First-principles data

- Ni<sub>2</sub>Mo<sub>3</sub>O<sub>12</sub> (nickel molybdenum oxide) (No. 60): r²SCAN+U magnetic moment 0.00 μB per atom
- Al<sub>3</sub>VO<sub>6</sub> (aluminum vanadium oxide) (No. 146): HSE06 magnetic moment 0.00 μB per atom